Formula	Case	Functional	Remark	Result
the intermediate in the aqueous cleavage of the Si-F bond of SiH3-F by water (helped by HF)	3 further explicit waters, etchant at 1 mol/L, associative path; at this point: adduct	B3LYP-D4/C-PCM	-	internuclear distance of the scissile Si–F bond to the leaving group 1.667 Å; silicon–oxygen distance in the new bond 2.413 Å; angle between the newly formed bond and the leaving-group bond 178 degrees
gaseous SiF2Cl2⁻	doublet, anion of: dichlorodifluorosilane	ωB97X-D3(BJ)	-	Si–F distance (center to ligand) 1.624 Å; Si–Cl distance (center to ligand) 2.256 Å; Cl–Si–Cl interatomic angle 161 degrees; Cl–Si–F angle 96 degrees; F–Si–F interatomic angle 104 degrees
gaseous SiF2Br2⁺	doublet, cation of: dibromodifluorosilane	ωB97X-D3(BJ)	-	Si–F distance (center to ligand) 1.547 Å; Si–Br distance (center to ligand) 2.204 Å; Br–Si–Br interatomic angle 84 degrees; Br–Si–F angle 114 degrees; F–Si–F interatomic angle 114 degrees
gaseous SiF3(NiPr2)⁺	doublet, cation of: (diisopropylamino)trifluorosilane	ωB97X-D3(BJ)	-	Si–F distance (center to ligand) 1.558 Å; Si–N interatomic distance 1.801 Å; narrowest F–Si–F angle 111 degrees; maximum F–Si–F valence angle 113 degrees; minimum F-Si-N angle 106 degrees; largest F–Si–N bond angle 109 degrees
gaseous SiF(OH)⁻	doublet, anion of: fluoro(hydroxo)silicon	ωB97X-D3(BJ)	more diffuse functions might bind the anion more; the ion is at best metastable	Si–F interatomic distance 1.703 Å; Si–O interatomic distance 1.730 Å; F–Si–O angle 97 degrees
gaseous SiF3(NEtMe)⁺	doublet, cation of: (ethylmethylamino)trifluorosilane	ωB97X-D3(BJ)	-	Si–F distance (center to ligand) 1.556 Å; Si–N interatomic distance 1.802 Å; narrowest F–Si–F angle 112 degrees; maximum F–Si–F valence angle 113 degrees; minimum F-Si-N angle 105 degrees; largest F–Si–N bond angle 106 degrees
gaseous SiF3(OSiH3)	name: trifluoro(siloxy)silane	ωB97X-D3(BJ)	-	Si–F distance (center to ligand) 1.577 Å; Si–O distance (center to ligand) 1.591 Å; F-Si-F angle (at the central atom) 108 degrees; smallest F-Si-O angle (at the central atom) 110 degrees; largest F-Si-O angle (at the central atom) 111 degrees
gaseous SiF3(OMe)⁺	doublet, cation of: trifluoro(methoxy)silane	ωB97X-D3(BJ)	-	Si–F distance (center to ligand) 1.551 Å; Si–O interatomic distance 1.761 Å; narrowest F–Si–F angle 114 degrees; maximum F–Si–F valence angle 116 degrees; minimum F-Si-O angle 102 degrees; largest F–Si–O bond angle 105 degrees
gas-phase abstraction from SiF4 by SiH3 to form SiF3 and SiH3F	-	ωB97X-D3(BJ)	-	length of the first reactant's silicon–fluorine bond undergoing reaction 1.57 Å; first-reactant Mayer bond order for the Si–F bond that undergoes reaction 1.20; Hirshfeld charge of Si in the first reactant 0.69 e
gas-phase abstraction from IrF6 by SiH3 to form IrF5 and SiH3F	-	ωB97X-D3(BJ)	-	d(Si–F) of the new bond in the second product 1.61 Å; Si–F Mayer bond order in the second product (new bond) 1.06; Si Hirshfeld charge (product 2) 0.43 e
gaseous SiFCl⁻	doublet, anion of: chlorofluorosilylene	ωB97X-D3(BJ)	-	Si–F interatomic distance 1.679 Å; Si–Cl interatomic distance 2.239 Å; Cl–Si–F angle 97 degrees
the first transition state in the aqueous cleavage of the Si-F bond of Si(OH)2F-F by acid hydrolysis with H3O⁺	3 further explicit waters, etchant at 1 mol/L, associative path; at this point: Si-O forms	B3LYP-D4/C-PCM	-	internuclear distance of the scissile Si–F bond to the leaving group 1.608 Å; magnitude of the unstable-mode frequency 82 cm^-1; length of the forming Si–O bond 2.619 Å; entering group–reaction centre–leaving group angle 176 degrees
the transition state of the gas-phase ligand exchange MoOF4 + SiH2Cl2 → MoH(O)F3 + SiHCl2F	singlet path	ωB97X-D3(BJ)	-	length of the forming Si–F bond 2.03 Å; Mayer bond order of the forming Si-F bond 0.37
the transition state of the gas-phase ligand exchange SiF4 + SiH2Cl2 → SiClF3 + SiH2ClF	singlet path	ωB97X-D3(BJ)	-	length of the forming Si–F bond 1.82 Å; Mayer bond order of the forming Si-F bond 0.61
the transition state of the gas-phase reaction HF + cyclo[NHSiH2NHSiH2] → NH2SiH2NHSiH2F	singlet path; second reactant: a molecular model of a silazane ring of two Si; surface modeled: silicon nitride	ωB97X-D3(BJ)	-	length of the forming Si–F bond 2.18 Å; Mayer bond order of the forming Si-F bond 0.36
third transition state in the aqueous cleavage of the Si-F bond of SiF3-F by HO2⁻ (keeping its O-O bond)	3 further explicit waters, etchant at 1 mol/L, associative path; at this point: 3 H transfers	B3LYP-D4/C-PCM	-	internuclear distance of the scissile Si–F bond to the leaving group 1.707 Å; magnitude of the unstable-mode frequency 702 cm^-1
gas-phase reaction HF + Si(OSiH3)3 → H + SiF(OSiH3)3	second reactant: a molecular model of an E′ centre, which is a threefold Si with an unpaired electron; surface modeled: silica	ωB97X-D3(BJ)	-	d(Si–F) of the new bond in the second product 1.58 Å; Si–F Mayer bond order in the second product (new bond) 1.22; q(Si) (Hirshfeld, reaction site, second product) 0.63 e
gaseous SiF2(NMe2)	name: (dimethylamido)difluorosilicon	ωB97X-D3(BJ)	-	Si–F distance (center to ligand) 1.604 Å; Si–N interatomic distance 1.703 Å; F–Si–F interatomic angle 108 degrees; F–Si–N angle 108 degrees
entrance-channel complex of the gas-phase HF + Si(OCH3)(OSiH3)3 → CH3OH + SiF(OSiH3)3 reaction	singlet; second reactant: a molecular model of a methoxy group; surface modeled: silica	ωB97X-D3(BJ)	-	d(Si–F) for the bond formed by the reaction 3.55 Å; Mayer bond order of the Si–F bond formed in the reaction 0.03
second transition state in the aqueous cleavage of the Si-F bond of Si(SiH3)3-F (a cluster model of silicon after a halogen's etch) by OH⁻	1 further explicit water, etchant at 1 mol/L, associative path; at this point: Si-F breaks	B3LYP-D4/C-PCM	-	internuclear distance of the scissile Si–F bond to the leaving group 2.132 Å; magnitude of the unstable-mode frequency 106 cm^-1
MoOF4 + SiH(NH2)3 → MoH(O)F3 + SiF(NH2)3 transition state (gas phase)	singlet path; second reactant: a molecular model of a hydride on nitride; surface modeled: silicon nitride	ωB97X-D3(BJ)	another of the model's groups binds in the highest saddle, which may lie too low	length of the forming Si–F bond 2.02 Å; Mayer bond order of the forming Si-F bond 0.42
SiF4 + HCOOH → SiF3OCHO + HF protolysis transition state in the gas phase	singlet path	ωB97X-D3(BJ)	-	breaking silicon–fluorine bond distance 1.99 Å; Si-F Mayer bond order (breaking bond) 0.51; breaking hydrogen–oxygen bond distance 1.29 Å; H-O Mayer bond order (breaking bond) 0.40; length of the forming Si–O bond 1.72 Å; Mayer bond order of the forming Si-O bond 0.87
the gas-phase ligand exchange SiF4 + Zn(C2H5)2 → SiF3CH2CH3 + Zn(C2H5)F	-	ωB97X-D3(BJ)	-	length of the first reactant's silicon–fluorine bond undergoing reaction 1.57 Å; first-reactant Mayer bond order for the Si–F bond that undergoes reaction 1.20; Hirshfeld charge of Si in the first reactant 0.69 e; length of the reacting Zn–C bond in the second reactant 1.96 Å; Mayer bond order of the second reactant's reacting zinc–carbon bond 0.97; zinc partial charge in reactant 2 (Hirshfeld scheme) 0.48 e
vapor-phase ligand metathesis of SiF4 with Al(C2H5)3 giving SiF3CH2CH3 and Al(C2H5)2F	-	ωB97X-D3(BJ)	-	length of the first reactant's silicon–fluorine bond undergoing reaction 1.57 Å; first-reactant Mayer bond order for the Si–F bond that undergoes reaction 1.20; Hirshfeld charge of Si in the first reactant 0.69 e; length of the reacting Al–C bond in the second reactant 1.96 Å; Mayer bond order of the second reactant's reacting aluminum–carbon bond 1.03; aluminum partial charge in reactant 2 (Hirshfeld scheme) 0.57 e
SiH3-F(aq)	before any attack on the bond shown by the dash	B3LYP-D4/C-PCM	-	internuclear distance of the scissile Si–F bond to the leaving group 1.632 Å
gaseous SiF3I	-	PBE0-D3(BJ)	-	interatomic distance between the central silicon atom and the fluorine atom of the ligand 1.570 Å; interatomic distance between the central silicon atom and the iodine atom of the ligand 2.384 Å; IAO partial charge of the central Si atom 1.75 e; Bader charge of the central Si atom 3.12 e
transition state for the gas-phase silylation reaction SiF4 + Si2H6 → SiH3SiF3 + SiH3F	singlet path	ωB97X-D3(BJ)	-	breaking silicon–fluorine bond distance 1.81 Å; Si-F Mayer bond order (breaking bond) 0.65; interatomic distance of the Si–Si bond undergoing cleavage 2.58 Å; MBO of the breaking Si–Si bond 0.55; d(Si–Si) of the forming bond 2.53 Å; Mayer bond order (MBO) of the Si–Si bond being formed 0.53
HF + Si(OH)(OSiH3)3 → H2O + SiF(OSiH3)3 transition state (gas phase)	singlet path; second reactant: a molecular model of a lone silanol; surface modeled: silica	ωB97X-D3(BJ)	-	length of the forming Si–F bond 2.04 Å; Mayer bond order of the forming Si-F bond 0.48
reactant complex (RC) for the ligand-exchange reaction NbF5 + SiH(CH3)3 → NbHF4 + SiF(CH3)3 in the gas phase	singlet	ωB97X-D3(BJ)	-	d(Si–F) for the bond formed by the reaction 3.12 Å; Mayer bond order of the Si–F bond formed in the reaction 0.00
the first transition state in the aqueous cleavage of the Si-F bond of Si(OSiH3)2(OH)-F (a cluster model of fluorinated SiO2) by water (helped by HF)	3 further explicit waters, etchant at 1 mol/L, associative path; at this point: Si-O forms	B3LYP-D4/C-PCM	-	internuclear distance of the scissile Si–F bond to the leaving group 1.648 Å; magnitude of the unstable-mode frequency 155 cm^-1; length of the forming Si–O bond 2.312 Å; entering group–reaction centre–leaving group angle 178 degrees
gaseous SiF3(NH2)	name: aminotrifluorosilane	ωB97X-D3(BJ)	-	Si–F distance (center to ligand) 1.580 Å; Si–N interatomic distance 1.677 Å; narrowest F–Si–F angle 106 degrees; maximum F–Si–F valence angle 110 degrees; minimum F-Si-N angle 110 degrees; largest F–Si–N bond angle 116 degrees
gaseous SiF2⁺	doublet, cation of: silicon difluoride	ωB97X-D3(BJ)	-	Si–F distance (center to ligand) 1.538 Å; F–Si–F interatomic angle 120 degrees